{"compound": "Be4LaP4Rb", "space_group": "#123", "system": "no spin", "method": "DFT (r2SCAN)", "formation energy from the elements [eV per atom]": -0.7}
{"compound": "Ba3Cl4Cs2Si", "space_group": "#71", "method": "HSEsol", "computed electronic band gap [eV]": 0.4}
{"compound": "YMnFe4S4", "space_group": "P2/m", "system": "double counting: fixed, kelvin: 600", "method": "PBEsol+DMFT at 600 K with a fixed double counting, paramagnetic", "DMFT-calculated electronic gap of the paramagnet [eV]": 0.0, "largest long-time local moment (z component, paramagnetic DMFT) [μ_B]": 4.0, "largest DMFT instantaneous on-site magnetic moment (z component) [μ_B]": 4.08}
{"compound": "Fe4Co2Ni2C", "space_group": "I4/mmm", "method": "DFT (r2SCAN)", "maximum local moment m_max [μ_B]": 2.69, "magnetization [T]": 1.88, "magnitude of the spin polarisation P at the Fermi energy [%]": 51, "min(E_non-FM) − E_FM [meV per magnetic atom]": 146.6}